Computed values

C8H20Ga2O2 [P-1]
functional: r2SCAN+rVV10
nearest neighbours (H–C): 1.08 Å
nearest neighbours (C–O): 1.41 Å
nearest neighbours (Ga–C): 1.95 Å

TeSe2 [No. 5]
functional: r2SCAN+rVV10
nearest neighbours (Se–Se): 2.43 Å
nearest neighbours (Te–Se): 2.61 Å

Na3Co2MnO6 [C2/m]
functional: r2SCAN+U
nearest neighbours (Co–O): 1.93 Å
nearest neighbours (Mn–O): 1.96 Å
nearest neighbours (Na–O): 2.25 Å

Sc6O [No. 62]
functional: r2SCAN meta-GGA
nearest neighbours (Sc–O): 2.21 Å

La2Pd3Ga4Al [No. 115]
functional: r2SCAN meta-GGA
nearest neighbours (Pd–Ga): 2.52 Å
nearest neighbours (Ga–Al): 2.60 Å
nearest neighbours (La–Pd): 3.30 Å

CaZn2GaSi [No. 119]
functional: r2SCAN meta-GGA
nearest neighbours (Zn–Zn): 2.43 Å
nearest neighbours (Zn–Ga): 2.55 Å
nearest neighbours (Zn–Si): 2.55 Å
nearest neighbours (Ca–Zn): 3.11 Å

SrMg2IrGa [No. 123]
functional: r2SCAN meta-GGA
nearest neighbours (Ir–Ga): 2.41 Å
nearest neighbours (Mg–Ir): 2.51 Å
nearest neighbours (Sr–Mg): 3.48 Å

CsCd2VCl8 [No. 2]
functional: r2SCAN+U+rVV10
nearest neighbours (V–Cl): 2.34 Å
nearest neighbours (Cd–Cl): 2.39 Å
nearest neighbours (Cs–Cl): 3.52 Å

RuSe2Br6 [No. 12]
functional: r2SCAN+rVV10
nearest neighbours (Se–Br): 2.36 Å
nearest neighbours (Ru–Se): 2.40 Å
nearest neighbours (Ru–Br): 2.56 Å

YSc3Mg2 [P4/mmm]
functional: r2SCAN meta-GGA
nearest neighbours (Sc–Mg): 3.11 Å
nearest neighbours (Y–Sc): 3.43 Å

Tl2TeI4Cl2 [No. 12]
functional: r2SCAN+rVV10
nearest neighbours (Te–Cl): 2.54 Å
nearest neighbours (Te–I): 2.93 Å
nearest neighbours (Tl–Cl): 3.22 Å

Co2Ni3 [No. 12]
functional: r2SCAN meta-GGA
nearest neighbours (Ni–Ni): 2.30 Å
nearest neighbours (Co–Co): 2.36 Å

Y3Ru2Ir [No. 123]
functional: r2SCAN meta-GGA
nearest neighbours (Y–Ru): 2.93 Å
nearest neighbours (Y–Ir): 2.96 Å

Ni2RuAl3 [No. 123]
functional: r2SCAN meta-GGA
nearest neighbours (Ni–Al): 2.49 Å
nearest neighbours (Ru–Al): 2.53 Å

Sr3Pt2O6 [C2/c]
functional: r2SCAN meta-GGA
nearest neighbours (Pt–O): 2.03 Å
nearest neighbours (Sr–O): 2.45 Å

C5H3BrOS [No. 14]
functional: r2SCAN+rVV10
nearest neighbours (C–H): 1.08 Å
nearest neighbours (C–O): 1.22 Å
nearest neighbours (C–C): 1.38 Å
nearest neighbours (C–S): 1.70 Å
nearest neighbours (C–Br): 1.88 Å

HfTiC [No. 12]
functional: r2SCAN meta-GGA
nearest neighbours (Ti–C): 2.15 Å
nearest neighbours (Hf–C): 2.22 Å

leningradite (PbCu3V2O8Cl2)
functional: r2SCAN+U
nearest neighbours (V–O): 1.69 Å
nearest neighbours (Cu–O): 1.94 Å
nearest neighbours (Pb–O): 2.61 Å
nearest neighbours (Cu–Cl): 2.77 Å

C4H8O2 [P-1]
functional: r2SCAN+rVV10
nearest neighbours (C–H): 1.09 Å
nearest neighbours (C–O): 1.21 Å

Ta2PtS7 [C2/m]
functional: r2SCAN+rVV10
nearest neighbours (S–S): 2.33 Å
nearest neighbours (Pt–S): 2.36 Å
nearest neighbours (Ta–S): 2.37 Å

Cs4CeNp3Se8 [R-3m]
functional: r2SCAN+rVV10
nearest neighbours (Np–Se): 2.97 Å
nearest neighbours (Ce–Se): 2.99 Å
nearest neighbours (Cs–Se): 3.59 Å

FeRhPtCu [No. 216]
functional: r2SCAN meta-GGA
nearest neighbours (Fe–Pt): 2.59 Å
nearest neighbours (Fe–Rh): 2.59 Å
nearest neighbours (Rh–Cu): 2.59 Å

TiVN [No. 14]
functional: r2SCAN meta-GGA
nearest neighbours (V–N): 1.99 Å
nearest neighbours (Ti–N): 2.06 Å

Li5ReO5 [No. 12]
functional: r2SCAN meta-GGA
nearest neighbours (Li–O): 1.93 Å
nearest neighbours (Re–O): 1.95 Å

CaCuSi [I41md]
functional: r2SCAN meta-GGA
nearest neighbours (Cu–Si): 2.35 Å
nearest neighbours (Ca–Cu): 3.07 Å

K3PmDy2Se6 [No. 12]
functional: r2SCAN+rVV10
nearest neighbours (Dy–Se): 2.88 Å
nearest neighbours (Pm–Se): 2.94 Å
nearest neighbours (K–Se): 3.24 Å

CsDySiS4 [No. 19]
functional: r2SCAN+rVV10
nearest neighbours (Si–S): 2.10 Å
nearest neighbours (Dy–S): 2.76 Å
nearest neighbours (Cs–S): 3.41 Å

Fr3PaSe8 [No. 121]
functional: r2SCAN+rVV10
nearest neighbours (Se–Se): 2.37 Å
nearest neighbours (Pa–Se): 2.82 Å
nearest neighbours (Fr–Se): 3.46 Å

Mg5Ag6Al [No. 71]
functional: r2SCAN meta-GGA
nearest neighbours (Ag–Al): 2.75 Å
nearest neighbours (Mg–Ag): 2.81 Å

Dy2Au2Sn [P42/mnm]
functional: r2SCAN meta-GGA
nearest neighbours (Au–Au): 2.83 Å
nearest neighbours (Dy–Au): 2.91 Å
nearest neighbours (Au–Sn): 3.09 Å

La2YMg3Ir2Pt [No. 38]
functional: r2SCAN meta-GGA
nearest neighbours (Mg–Pt): 2.70 Å
nearest neighbours (Mg–Ir): 2.83 Å
nearest neighbours (Y–Pt): 3.01 Å
nearest neighbours (La–Ir): 3.02 Å

BaLaIr [No. 164]
functional: r2SCAN+rVV10
nearest neighbours (La–Ir): 2.80 Å
nearest neighbours (Ba–Ir): 3.28 Å